First-principles data

## AlB₃N₄ in P4̄3m, -1% [110] uniaxial strain
HSE results
calculated direct gap Eg,dir: 4.871 eV

## BeMg2Zn2Te5 in R3m
HSE results
calculated direct gap Eg,dir: 2.658 eV

## GeSiN₂O in Cm, (001) plane strained biaxially by +0.5%
PBE0 results
calculated direct gap Eg,dir: 6.254 eV

## ScAgHfS4 in Imma, on the lattice of ScAgTiS4
HSEsol results
calculated direct gap Eg,dir: 1.109 eV

## Cs₂PtP₂ in Cmcm
revM06 results
calculated direct gap Eg,dir: 3.305 eV

## RaCd₂Sb₂ in P3̄m1, P = 2 GPa
HSE results
calculated direct gap Eg,dir: 0.610 eV

## MgPb₂ZnTe₄ in R3m
GGA-PBEsol results
calculated direct gap Eg,dir: 1.113 eV

## Ba₂HfO₄ in I4/mmm, at the lattice parameters of Ba₂GeO₄
RS-DDH results
calculated direct gap Eg,dir: 5.641 eV

## Mg₂CdZn₃O₆ in P3m1
r²SCAN results
calculated direct gap Eg,dir: 1.950 eV

## MgCdZnS₃ in P3m1, (0001) plane strained biaxially by -1.2%
LDA results
calculated direct gap Eg,dir: 1.498 eV

## Na2K3Br5 in C2/m, on the lattice of Na2Tl3Br5
evGW0@r²SCAN results
calculated direct gap Eg,dir: 7.162 eV

## Al₄P₃As in R3m, P = 4 GPa
DD-RSH-CAM results
calculated direct gap Eg,dir: 3.097 eV

## La₄O₄TeS in Cmmm
HSE results
calculated direct gap Eg,dir: 3.425 eV
hole effective mass (harmonic mean over directions): 0.643 m0
Voigt–Reuss–Hill shear modulus: 28.45 GPa
Young's modulus E in the Hill approximation: 75.69 GPa
VRH Poisson's ratio: 0.330
polycrystalline longitudinal elastic wave velocity vl: 4.278 km/s

## Cd₂HfO₄ in C2/m, (001) plane strained biaxially by +2.25%
DD-RSH-CAM results
calculated direct gap Eg,dir: 4.305 eV

## MgCd3Se4 in P-43m
PBEsol+D3(BJ) results
calculated direct gap Eg,dir: 1.075 eV

## KCaBN2 in I-4m2
EV93 results
calculated direct gap Eg,dir: 1.794 eV